With DFT (PBEsol), we obtain for H3LiMg (space group R3c) (+1.5% shear strain between [11-20] and [1-100]) an energy relative to the unstrained structure of 0.210 meV per atom and a stress in shear of 0.485 GPa.